Calculated properties

r2SCAN on HSE06 geometries run on monoclinic HfO2 (P21/c), C on O's site next to N on O's site, charge +2, spin 1/2, on the O site with 3 Hf at a mean 2.08 Å and the O site with 3 Hf at a mean 2.08 Å, about C1 symmetry, nucleus: Hf with 6 O at 2.03 to 2.21 Å and 1 N at 2.37 Å, 3.5 Å from the atom with the most spin (remark: hardly checked against measurements for such a metal; the orbital term is left out, and may be large; the isotropic part lacks core polarization) finished: isotropic ¹⁷⁷Hf hyperfine coupling a = 4.56 MHz, axial ¹⁷⁷Hf hyperfine coupling b (A∥ = a + 2b) = 1.42 MHz